- Ta(NH3)Br adsorbed on N-terminated ε-TaN(10-11): rev-vdW-DF2 closest Ta(ads)–N(surf) contact 2.03 Å, minimum Ta-Ta bond length between adsorbate and surface 2.84 Å, r(Ta–Br) within the adsorbate 2.51 Å, r(Ta–N) within the adsorbate 2.30 Å, r(N–H) within the adsorbate 1.03 Å
- the first intermediate in the aqueous cleavage of the Si-O bond of Si(OSiH3)3-OH (a cluster model of SiO2) by HF with HCl, 3 further explicit waters, etchant at 1 mol/L, its parts already together, associative path; at this point: adduct: ωB97M-V/SMD//B3LYP-D4 bond order (Wiberg) of the Si–O linkage to the departing fragment 0.62, intrinsic atomic orbital partial charge on the central silicon atom 1.91 e, IAO charge on the leaving O -0.81 e, Si-F WBO (newly formed bond) 0.48
- NiSi (nickel silicide) in Pnma, Pd_Si: r²SCAN net Bader charge of palladium -0.40 e, Pd site moment, m(Pd) 0.0 μ_B, defect relaxation volume 3.4 Å^3, closest Pd-Ni contact 2.49 Å, closest Pd-Si contact 2.50 Å
- monoclinic HfO2, nearest-neighbor Sn_Hf–F_i pair, charge -3, atom: Sn with 7 O at 2.23 to 2.63 Å and 1 F at 2.52 Å, part of the defect: PBEsol ΔSCF on r2SCAN geometries (remark: such values missed their lab check, which had only other elements) ΔEB(Sn 3d) relative to Sn_Hf (q = 0) -2.11 eV
- pair of neutral As and Cs atoms in vacuum, lowest electronic state found, classical scattering, repulsive part of the potential, Cs projectile on a stationary As target, lab-frame energy: scalar-relativistic r2SCAN (remark: not checked against measurements) stopping cross section due to elastic nuclear collisions at 277 eV 673 eV Å², stopping cross section due to elastic nuclear collisions at 832 eV 1230 eV Å², stopping cross section due to elastic nuclear collisions at 2774 eV 2250 eV Å², stopping cross section due to elastic nuclear collisions at 8322 eV 3520 eV Å²
- amorphous In2O3, O atom (bonded to 4 In at 2.14 to 2.24 Å), undefected host, quenched structure no. 1: r²SCAN (remark: such values missed their lab check; a learned potential made the glass) nuclear quadrupole coupling constant C_Q of ¹⁷O -1.71 MHz, asymmetry ηQ of the quadrupole coupling tensor 0.38
- amorphous mixed oxide of indium, gallium and zinc in the atomic proportions 1:3:2, Zn atom (bonded to 4 O; 3.87 Å from the defect) at an O vacancy holding one H (charge +1; as H on metal; the missing O was bonded to 1 In and 2 Ga; nearest metals Ga at 1.9 Å, Ga at 1.9 Å, In at 2.7 Å, Zn at 3.4 Å and In at 3.5 Å): r²SCAN (remark: not checked against measurements; a learned potential made the glass; without the cell's charged background, about 0.2 eV higher per unit of positive charge; with the core hole its sign may differ) Zn 1s binding energy shift in the initial-state approximation, relative to the Zn mean in the pristine film 0.06 eV, change in the atom's initial-state Zn 1s binding energy on introducing the defect 0.12 eV
- one H atom on unsupported defective graphene (single C vacancy), in the landing configuration: r2SCAN+rVV10 highest harmonic wavenumber of the guest with the sheet frozen 3137 1/cm, wavenumber of the guest's 2nd highest vibration in the harmonic approximation (sheet immobilised) 1248 1/cm, guest harmonic frequency ω (mode 3 in descending order, sheet held stationary) 895 1/cm